We ran DFT (r2SCAN) on tetragonal NiRh$_{4}$Zn$_{2}$Ge (#123) and found that its ε$_{2}$^inter(3 eV) is 15 and its ε$_{2}$^inter(5 eV) is 6.2.
We ran DFT (r2SCAN) on monoclinic La$_{2}$RhAgZn (#11) and found that its ε$_{2}$^inter(0.5 eV) is 97, its ε$_{2}$^inter(0.75 eV) is 59, its ε$_{2}$^inter(1 eV) is 40, its ε$_{2}$^inter(1.25 eV) is 27, its ε$_{2}$^inter(1.5 eV) is 21 and its ε$_{2}$^inter(2 eV) is 15.
We ran DFT (r2SCAN) on MgMn4S8 (F-43m) and found that its ε$_{2}$^inter(3 eV) is 7.2 and its ε$_{2}$^inter(5 eV) is 5.0.
We ran DFT (r2SCAN) on hexagonal NaMo$_{3}$S$_{3}$ (#176) and found that its ε$_{2}$^inter(3 eV) is 17 and its ε$_{2}$^inter(5 eV) is 9.5.
When orthorhombic Ca$_{3}$Tl$_{2}$Pb (#65) is calculated with DFT (r2SCAN), the ε$_{2}$^inter(0.5 eV) is 116, the ε$_{2}$^inter(0.75 eV) is 51, the ε$_{2}$^inter(1 eV) is 30, the ε$_{2}$^inter(1.25 eV) is 19, the ε$_{2}$^inter(1.5 eV) is 12 and the ε$_{2}$^inter(2 eV) is 6.0.
When triclinic Zn$_{2}$Ga$_{5}$Al$_{2}$ (#2) is calculated with DFT (r2SCAN), the ε$_{2}$^inter(3 eV) is 10 and the ε$_{2}$^inter(5 eV) is 2.0.
When orthorhombic LaIr$_{2}$AlB (#63) is calculated with DFT (r2SCAN), the ε$_{2}$^inter(3 eV) is 13 and the ε$_{2}$^inter(5 eV) is 8.7.
We ran DFT (r2SCAN) on ScNiCuSi2 (I-4m2) and found that its ε$_{2}$^inter(3 eV) is 14 and its ε$_{2}$^inter(5 eV) is 9.7.
We ran DFT (r2SCAN) on orthorhombic La$_{4}$ZnGaN (#63) and found that its ε$_{2}$^inter(0.5 eV) is 15, its ε$_{2}$^inter(0.75 eV) is 34, its ε$_{2}$^inter(1 eV) is 34, its ε$_{2}$^inter(1.25 eV) is 35, its ε$_{2}$^inter(1.5 eV) is 29 and its ε$_{2}$^inter(2 eV) is 18.
When monoclinic Ti$_{4}$AsTe$_{5}$ (#12) is calculated with DFT (r2SCAN), the ε$_{2}$^inter(0.5 eV) is 20, the ε$_{2}$^inter(0.75 eV) is 25, the ε$_{2}$^inter(1 eV) is 36, the ε$_{2}$^inter(1.25 eV) is 26, the ε$_{2}$^inter(1.5 eV) is 16 and the ε$_{2}$^inter(2 eV) is 10.
We ran DFT (r2SCAN) on hexagonal SrPd$_{3}$Ga$_{2}$ (#191) and found that its ε$_{2}$^inter(3 eV) is 6.9 and its ε$_{2}$^inter(5 eV) is 5.5.
When NbW3Te6Se2 (Pmm2) is calculated with r²SCAN+rVV10, the ε$_{2}$^inter(3 eV) is 11 and the ε$_{2}$^inter(5 eV) is 13.
When orthorhombic Pd$_{2}$Ag$_{5}$Al (#55) is calculated with DFT (r2SCAN), the ε$_{2}$^inter(0.5 eV) is 130, the ε$_{2}$^inter(0.75 eV) is 69, the ε$_{2}$^inter(1 eV) is 38, the ε$_{2}$^inter(1.25 eV) is 24, the ε$_{2}$^inter(1.5 eV) is 14 and the ε$_{2}$^inter(2 eV) is 7.0.
We ran DFT (r2SCAN) on tetragonal CaIr$_{4}$B$_{4}$ (#86) and found that its ε$_{2}$^inter(0.5 eV) is 15, its ε$_{2}$^inter(0.75 eV) is 10, its ε$_{2}$^inter(1 eV) is 17, its ε$_{2}$^inter(1.25 eV) is 19, its ε$_{2}$^inter(1.5 eV) is 16 and its ε$_{2}$^inter(2 eV) is 15.
When tetragonal CaRh$_{2}$Ge$_{2}$ (#139) is calculated with DFT (r2SCAN), the ε$_{2}$^inter(3 eV) is 11 and the ε$_{2}$^inter(5 eV) is 5.9.
We ran DFT (r2SCAN) on PdPt5Cu4 (P4/mmm) and found that its ε$_{2}$^inter(3 eV) is 12 and its ε$_{2}$^inter(5 eV) is 4.5.